Calculated properties

| Formula | Space group | Functional | Remark | Magnetic moment [μB per atom] |
|---|---|---|---|---|
| NbBeB | Immm, orthorhombic | r2SCAN meta-GGA | - | 0.00 |
| TiNbO₃N | P1̄, triclinic | r2SCAN meta-GGA | - | 0.00 |
| Ra₂SrF₆ | P6̄2m, hexagonal | HSE06 hybrid DFT | - | 0.00 |
| MgMn₂Sb₂ | P3̄m1, trigonal | r2SCAN+rVV10 | - | 0.00 |
| KTaN₂ | I4̄2d, tetragonal | HSE06 hybrid DFT | - | 0.00 |
| barium digermanide | Cmcm, orthorhombic | r2SCAN meta-GGA | - | 0.00 |
| Ba₃Sr₂Ge₃ | P1, triclinic | r2SCAN meta-GGA | - | 0.00 |
| PbPtO₃ | Pnma, orthorhombic | r2SCAN meta-GGA | - | 0.00 |
| hexagonal InGaO3 | P63/mmc | HSE06 hybrid DFT | - | 0.00 |
| MgGaSbTe | R3m | r2SCAN+rVV10 | - | 0.00 |
| K₂TaSbO₆ | Fm3̄m, cubic | r2SCAN meta-GGA | - | 0.00 |
| AlTeBr₃Cl₄ | P2₁3, cubic | HSE06+D3 | - | 0.00 |
| Sr₃OI₄ | P1̄, triclinic | r2SCAN+rVV10 | - | 0.00 |
| KNaNiP | P2₁/m, monoclinic | r2SCAN+rVV10 | the magnetic order is undecided | 0.00 |
| BaRhIrP2 | P3121 | r2SCAN meta-GGA | - | 0.00 |
| YTiTaO6 | P312 | r2SCAN meta-GGA | - | 0.00 |
| Cs2PbSe2 | Ibam | r2SCAN+rVV10 | - | 0.00 |
| Th₃P₂N₂ | R3̄m, rhombohedral | r2SCAN meta-GGA | - | 0.00 |
| CaZrNbN₃ | P3m1, trigonal | r2SCAN meta-GGA | - | 0.00 |
| Ba₂SrO₃ | I4/mmm, tetragonal | r2SCAN+rVV10 | - | 0.00 |
| CeNiAsN | P4/nmm, tetragonal | r2SCAN meta-GGA | - | 0.00 |
| PtTeS | P3m1, trigonal | r2SCAN+rVV10 | - | 0.00 |
| K₂CuVSe₄ | Fddd, orthorhombic | r2SCAN meta-GGA | - | 0.00 |
| RbSbO₃ | Fd3̄m, cubic | r2SCAN meta-GGA | - | 0.00 |
| Be2SbI | I-42d | r2SCAN+rVV10 | - | 0.00 |
| Li2Cu | I4/mmm | r2SCAN meta-GGA | - | 0.00 |
| Zn4B6O13 | I-43m | r2SCAN meta-GGA | - | 0.00 |
| Hg₃Ge₃Si₅O₁₇ | P1, triclinic | r2SCAN meta-GGA | - | 0.00 |
| B₄P₄N₄Se₃ | Cm, monoclinic | r2SCAN meta-GGA | - | 0.00 |
| RaIF | P4/nmm, tetragonal | r2SCAN+rVV10 | - | 0.00 |
| AgAuI₂ | C2, monoclinic | r2SCAN meta-GGA | - | 0.00 |
| NaPb2SbS4 | C2 | r2SCAN+rVV10 | - | 0.00 |